First-principles data

antimony trioxide [Cmcm, No. 63] / DFT-PBE / energy of formation: -1.25 eV/atom; vs observed: Sb2O3 (phase not stated): formation enthalpy = -164.9 kcal/mol (298 K)
SmRuAsO [P4/nmm, No. 129] / DFT-r2SCAN / energy of formation: -2.06 eV/atom
rubidium carbonate [P63/mcm, No. 193] / DFT-PBE / energy of formation: -1.67 eV/atom; vs observed: Rb2CO3 (P21/c): formation enthalpy = -270.2 kcal/mol
Be2OF2 [P-6m2, No. 187] / DFT-r2SCAN / energy of formation: -3.22 eV/atom